Calculated properties

(001) orthorhombic Pd₂Ni₃ surface in No. 71, film 6.8 angstroms in thickness; DFT (PBE); work function φ 4.58 eV
HfS₃, As_S (4-fold site) in a sheet, x_As = 4.17%; DFT (PBEsol); work function φ 5.48 eV
(0001) hexagonal WSi₂ surface, film 8.9 angstroms in thickness; rev-vdW-DF2; work function φ 4.54 eV; vs measured: WSi2 (I4/mmm): work function = 4.7 eV (approximate mid-value of reported values)
(100) orthorhombic OsSb₂ surface in No. 58, film 6.0 angstroms in thickness; r2SCAN meta-GGA; work function φ 4.65 eV
Y₃Au₂, slab model of the (100) surface, thickness ≈ 8 Å, Pt substituted for the outermost Au; DFT (PBEsol); work function φ 3.43 eV
TiSi, slab model of the (010) surface, thickness ≈ 7 Å, C substituted for the outermost Si; DFT (PBE); work function φ 2.91 eV
orthorhombic NiGe in Pnma, (100) surface, 10.8 Å film; DFT (PBEsol); work function φ 4.70 eV
NbB, (001) film, about 8 Å thick; DFT (PBEsol); work function φ 3.54 eV
(101) epsilon-TiH₂ surface, film 12.6 angstroms in thickness; DFT-LDA; work function φ 4.48 eV
C49 TiSi2 in Cmcm, (001) surface, 7.1 Å film; r2SCAN meta-GGA; work function φ 4.49 eV; vs measured: TiSi2 (Fddd): work function = 3.95 eV
(101̄0) hexagonal TaN surface in No. 189, film 16.5 angstroms in thickness; DFT (PBEsol); work function φ 4.44 eV; vs measured: TaN (phase not stated): work function = 4.3 eV (film, approximate, gate metal)
rhombohedral GeSb₂Te₄ in No. 160, freestanding sheet, 2-layer stack; DFT-LDA (remark: doubtful); work function φ 3.71 eV